First-principles data

Crystal  Space group  Theory  Maximum local moment m_max [μ_B]  μ_0M [T]  Magnitude of the spin polarisation of the Fermi-level density of states [%]  Energy of the lowest non-ferromagnetic order relative to the ferromagnetic state [meV per magnetic atom]
Fe3CoN4  P-43m, No. 215  r²SCAN  2.99  0.17  34  -103